Computed values

An interstitial Ag atom in cadmoselite (cadmium(II) selenide) was studied in HSE, where its d$_{min}$(Ag–Se), q = +1 equals 2.77 Å.